Calculated properties

r2SCAN+rVV10 run on monoclinic C10H6Br2Cl2CuF2N2 in P21/c finished: magnetisation = 0.035 T
r²SCAN run on tetragonal Y5PtCu2 intermetallic in I4/mcm finished: magnetisation = 0.099 T, spin polarisation at Fermi level = 18 %